First-principles data

According to DFT (r2SCAN), a (010)-oriented surface of ScTi5N3 (space group Imma, No. 74) has a work function of 3.0 eV.

At the hybrid DFT (HSE06) level, V5O6 (space group C2/c, No. 15) shows a calculated band gap of 1.2 eV.

According to DFT (r2SCAN), YBiO4 (space group I4_1/amd, No. 141) has a density of 6.43 g/cm³, an energy above competing phases of 196 meV/atom and a cohesive energy of 4.95 eV/atom.

At the r2SCAN+rVV10 level, a (0001)-oriented surface of MgSiTe3 (space group R-3, No. 148) shows a work function of 6.0 eV.

According to DFT (r2SCAN), CaTi2VSb4 (space group Fmmm, No. 69) has a density of 6.36 g/cm³, an energy above competing phases of 11 meV/atom, a cohesive energy of 3.92 eV/atom and a states at Fermi level of 0.34 per eV per atom.

According to r2SCAN+rVV10, Ag2PbHgTe4 (space group R-3m, No. 166) has a density of 8.66 g/cm³, an energy above competing phases of 79 meV/atom, a cohesive energy of 2.64 eV/atom and a states at Fermi level of 0.60 per eV per atom.

At the r2SCAN, from the Fermi surface level, Hf3GeSi5 (space group Cmcm, No. 63) shows a mean plasma frequency of 3.49 eV.

At the DFT (r2SCAN) level, a (0001)-oriented surface of zinc perrhenate (ZnRe2O8) (space group P-3m1, No. 164) shows an ionization energy of 9.2 eV.

At the DFT (r2SCAN) level, a (0001)-oriented surface of Co3GeSi5 (space group P-3m1, No. 164) (spin-restricted) shows a surface energy of 0.9 J/m2.

According to hybrid DFT (HSE06), PbCu2S3 (space group Cc) has a density of 5.63 g/cm³ and an energy above competing phases of 86 meV/atom.

At the r2SCAN+U+rVV10 level, aluminum monoiodide (AlI) (space group Cmcm, No. 63) (spin-restricted) shows a calculated band gap of 0.0 eV.

According to r2SCAN+rVV10, a (100)-oriented surface of SrAg2SiS4 (space group I222, No. 23) has a surface energy of 0.5 J/m2.